{"formula": "bare HfO2(-111) in the monoclinic phase", "case": "reaction SiMe2(NMe2)2 → SiMe2(NMe2)* + NMe2* (dissociative adsorption), 1.31 nm² cell", "xc": "HSE06-D3(BJ)//r²SCAN+rVV10", "remark": "r2SCAN+rVV10 missed its lab check on barriers; the saddle may be that of another motion", "activation barrier (from the adsorbed state) [eV]": 0.35, "transition-state energy (relative to the separated reactants) [eV]": -1.70, "reverse barrier [eV]": 0.39, "overall barrier (largest rise from any state to a later one) [eV]": 0.35}
{"formula": "amorphous SiO2 with a surface OH density of 4.1 nm⁻²", "case": "etch step (*O)3SiF + CHF3(g) → (*O)2SiF2 + *OCHF2 (CHF3 breaking the Si-O back bond), at the Si that starts bonded to F at 1.58, O at 1.60, O at 1.61 and O at 1.63 Å, whose 1.63 Å bond breaks, 1.45 nm² cell", "xc": "HSE06-D3(BJ)//r²SCAN+rVV10 with a ωB97M-V cluster correction", "remark": "r2SCAN+rVV10 missed its lab check on barriers; one patch of a glass that a learned potential made; one site of one small amorphous model; the reference surface relaxed to a lower form; the saddle may be that of another motion; the surface is metastable, as it has a lower form", "activation barrier (from the adsorbed state) [eV]": 2.39, "transition-state energy (relative to the separated reactants) [eV]": 2.08, "reverse barrier [eV]": 3.43, "overall barrier (largest rise from any state to a later one) [eV]": 2.39}
{"formula": "β-Si3N4(0001) with 6.0 NH2 and 6.0 NH per nm²", "case": "reaction N-H* + GaEt3 → N-GaEt2* + C2H6 (first ligand exchange), 1.50 nm² cell", "xc": "HSE06-D3(BJ)//r²SCAN+rVV10", "remark": "r2SCAN+rVV10 missed its lab check on barriers", "activation barrier (from the adsorbed state) [eV]": 1.38, "transition-state energy (relative to the separated reactants) [eV]": 0.12, "reverse barrier (from the adsorbed products) [eV]": 1.46, "overall barrier (largest rise from any state to a later one, desorption included) [eV]": 1.38}
{"formula": "Si(001)-(2×1):H surface, apart from the reacting sites", "case": "reaction SiH3Cl(g) → SiH3* + Cl* (dissociative adsorption) at the two atoms of one dimer (bare Si and bare Si), 2.36 nm² cell", "xc": "RPBE//r²SCAN+rVV10", "remark": "r2SCAN+rVV10 missed its lab check on barriers", "activation barrier (from the adsorbed state) [eV]": -0.08, "transition-state energy (relative to the separated reactants) [eV]": 0.25, "reverse barrier [eV]": 2.06, "overall barrier (largest rise from any state to a later one) [eV]": 0.33}